Calculated properties

C₁₀H₆Br₂AgI₄N₂ (No. 2) (pressure: 1 GPa) was studied in r2SCAN+D3(BJ), where its a-axis length equals 6.600 Å, its b lattice parameter equals 8.455 Å, its lattice constant c equals 8.579 Å, its mass per unit volume equals 3.632 g/cm3 and its average nearest-neighbor distance equals 1.473 Å.